formula & space group & case & method & min. optical phonon freq. at Γ (imag. as negative) [cm-1] \\
\hline
LiFeN & P6$_{3}$mc & uniaxially strained by -1.5% along [0001] & DFT-PBEsol & 66.09 \\